Computed values

With WC, we obtain for the (112̄0) Al₆Cu₃Co surface (P3m1) (6.1 Å film) (remark: doubtful: it includes the strain energy of another functional's geometry) a surface energy of 1.63 J/m².

Calculations on ordered Mo₀.₅W₀.₅O₃ (P4mm) with r²SCAN (remark: doubtful: the cell and its end members may not have kept one structure) yield an energy of mixing from WO3 and MoO3 in the P4/nmm structure of 3.088 meV/atom.